Crystal; Space group; Functional; Remark; E_f [eV atom⁻¹]; measured
Mo4SeTe7; Pm, monoclinic; rev-vdW-DF2; -; -0.3; -
Sr2InSbO6; P4/mmm, tetragonal; DFT (PBEsol); -; -2.2; -
CoVO3F2; Cmcm, orthorhombic; PBE+U; -; -2.1; -
GeZrO4; P-4m2, tetragonal; MACE-MPA-0 (machine-learned potential); -; -2.4; -
InGaSb2; P3m1; DFT (PBE); -; -0.1; -
Ga2AlAs3; Cc, monoclinic; PET-OMat-S (machine-learned potential); -; -0.4; -
PtPd3Ge2Si2; Pm, monoclinic; DFT (PBEsol); -; -0.6; -
MgCd2ZnS4; P3m1; r2SCAN meta-GGA; -; -1.0; -
MoB2; P63/mmc; rev-vdW-DF2; doubtful: it includes the strain energy of another functional's geometry; -0.3; MoB2 (hexagonal, P6/mmm): formation enthalpy = -96.2 kJ/mol (298 K)
NbW; Cmmm, orthorhombic; DFT (PBE); doubtful: it includes the strain energy of another functional's geometry; 0.0; -
SnGeBi2Se5; R3m; DFT-LDA; -; -0.4; -
InBNSb; R3m; DFT-LDA; doubtful: it includes the strain energy of another functional's geometry; 0.0; -